Computed values

Q: What does SevenNet-l3i5 (machine-learned potential) give for a Cd$_\text{Mn}$ center in orthorhombic Sr$_3$MnN$_3$ (Cmcm, orthorhombic) (1 of 4 replaced)?
A: The substitution energy E$_{sub}$ is 1.9 eV.

Q: What does optB88-vdW give for the (100) face of orthorhombic HfZrSn (Pnma, orthorhombic) (11.7 Å thin film) (remark: doubtful: it includes the strain energy of another functional's geometry)?
A: The surface energy is 1.7 J/m2.